| formula | space group | case | functional | remark | substitution energy [eV] |
|---|---|---|---|---|---|
| ZrPtSe2Te2 | P3m1, trigonal | As_Se center (next to 3 Zr), 1 of 8 replaced | PET-OMat-S (machine-learned potential) | doubtful: it includes the strain energy of another functional's geometry | 1.4 |
| Si7C3Ge4 | P1, triclinic | Ga_Si center (site 6 of 7), 1 of 14 replaced | mBEEF | doubtful: it includes the strain energy of another functional's geometry | -0.1 |
| CdHgTe2 | P3m1, trigonal | Li_Hg center (site 2 of 2), 1 of 8 replaced | TM | doubtful: it includes the strain energy of another functional's geometry | -1.1 |
| β-MoB2 | - | Hf_Mo center, 1 of 8 replaced | DFT (PBEsol) | - | -0.7 |